First-principles data

## InGaAl₂Se₆ (indium gallium aluminum selenide) [#8]
SCAN results
remark: doubtful: it includes the strain energy of another functional's geometry
energy of mixing ΔE_mix (reference states: InAlSe₃ and GaAlSe₃, both in space group Cmc21): 4.950 meV/atom